1. Hf2NbC2N (P3m1): PET-MAD-S 1.6 (machine-learned potential) bulk modulus K 240 GPa
2. cubic Cu₂AuIn (F4̄3m), under 4 GPa: SevenNet-l3i5 (machine-learned potential) lowest Γ-point phonon frequency excluding acoustic modes (imaginary reported as negative) 87.25 cm⁻¹
3. NbWS4, sheet: PBE workfunction 5.93 eV
4. orthorhombic Cr₂OSI₂ (Pmm2): TPSS magnetic moment per atom 1.00 μB/atom
5. rhombohedral ordered NiGe₀.₂₅Si₀.₇₅ (R3), +1.2% (0001) biaxial strain: r2SCAN lattice parameter a 6.437 angstrom, unit-cell edge length c 7.802 angstrom, ρ 6.969 g/cc, mean distance to the closest neighbouring atom 2.358 angstrom, minimum first-shell coordination distance d_min of Ge 2.386 angstrom, maximum distance from Ge to its first-shell neighbors 2.487 angstrom
6. rhombohedral BaAu₄Bi₂ (R3̄m), +2% (0001) biaxial strain: PBE N(E) within ~0.2 eV of E_F 0.353 states/eV per atom, strain energy per atom 4.366 meV/atom, mean in-plane normal stress in the tension-positive convention 1.209 GPa
7. tetragonal GdOs₄B₄ (P4₂/n): PBE+U magnetic moment per atom 0.00 μB/atom
8. YLuSi2O7 (C2): PBEsol V/N 12.8 Å³/atom